{"compound": "Nb5CrMn4", "space_group": "P4/mmm", "system": "(110) surface, 6.4 Å film", "method": "HSE12", "work function Φ [eV]": 4.52}
{"compound": "scandium copper oxide Sc5Cu5O13", "space_group": "P1, #1", "method": "PBEsol", "maximum local spin moment [Bohr magnetons]": 0.319}